Computed values

According to r²SCAN, orthorhombic Ga3AuMg2 in Pmm2 has an enthalpy of formation of -0.3 eV atom⁻¹.
At the r²SCAN level, monoclinic Re2Y3O10 in C2/m shows an enthalpy of formation of -2.8 eV atom⁻¹.
At the r²SCAN+U+rVV10 level, monoclinic MnPbKBr5 in C2/c shows an enthalpy of formation of -1.3 eV atom⁻¹.
According to r²SCAN, NaLi6SbO6 in R-3m has an enthalpy of formation of -2.0 eV atom⁻¹.
According to r²SCAN+rVV10, orthorhombic MgN2H6Cl2 in Imma has an enthalpy of formation of -1.0 eV atom⁻¹. When MgN2H6Cl2 (Cmmm) is measured, the formation enthalpy is -895.3 kJ/mol (single crystal).
According to r²SCAN, monoclinic K2PdC4N4 in P21/c has an enthalpy of formation of -0.2 eV atom⁻¹.
According to r²SCAN, tetragonal In2Pt9Sb in P4/mmm has an enthalpy of formation of -0.4 eV atom⁻¹.
At the r²SCAN level, hexagonal ZnRh2Mg3Y3 in P-62m shows an enthalpy of formation of -0.5 eV atom⁻¹.